Simulation summary

Formula, Space group, Functional, Remark, Bulk over shear modulus, Longitudinal sound speed [km/s], Transverse sound speed [km/s], Mean sound speed [km/s], Debye temperature [K], Minimum lattice thermal conductivity [W/(m K)]
TaV4W5, P4/mmm, r²SCAN, "metallic, and in good metals electrons carry most of the heat", 4.25, 4.83, 2.04, 2.31, 279, 0.82
GaV2O5, C2/c, r2SCAN+U, -, 2.14, 7.56, 4.06, 4.53, 592, 1.7
Ca2MnTaO6, P-1, r2SCAN+U, -, 1.88, 6.92, 3.86, 4.30, 564, 1.6
AgCu4Nd, "F-43m, #216", r²SCAN, "metallic, and in good metals electrons carry most of the heat", 3.08, 4.20, 2.00, 2.25, 269, 0.74
Fe2O12Se4Zn, "Pc, #7", r2SCAN+U, -, 1.99, 4.56, 2.50, 2.79, 344, 0.91
Au5PtZn6, "Immm, #71", r²SCAN, "metallic, and in good metals electrons carry most of the heat", 7.18, 3.43, 1.17, 1.34, 160, 0.52
HfLaO6Sb, "P312, #149", r²SCAN, -, 2.44, 5.61, 2.89, 3.24, 396, 1.1
MoNa2O6Se, "P2_13, #198", r²SCAN, -, 1.89, 4.70, 2.62, 2.91, 356, 0.93
Ag4CuMg5, "P4/mmm, #123", r²SCAN, "metallic, and in good metals electrons carry most of the heat", 2.13, 4.47, 2.40, 2.68, 308, 0.77
Ca3Ga4O9, "Cmm2, #35", r²SCAN, -, 2.36, 6.19, 3.22, 3.60, 452, 1.3
manganese(II) carbonate, "P2/c, #13", r2SCAN+U, -, 3.11, 6.59, 3.13, 3.52, 475, 1.5
C13H9AgN4O3, "Cc, #9", r2SCAN+rVV10, -, 2.36, 3.63, 1.89, 2.11, 295, 0.90
As2CaCd2, "P-3m1, #164", r²SCAN, -, 1.69, 4.18, 2.40, 2.67, 274, 0.60
CrMo5, "Cmmm, #65", r²SCAN, "metallic, and in good metals electrons carry most of the heat", 2.00, 6.44, 3.53, 3.93, 474, 1.2
MoPdTa2, "P4/mmm, #123", r²SCAN, "metallic, and in good metals electrons carry most of the heat", 3.02, 4.80, 2.30, 2.59, 302, 0.80
Na3PaF8, I4/mmm, r²SCAN, -, 2.00, 4.15, 2.28, 2.54, 319, 0.87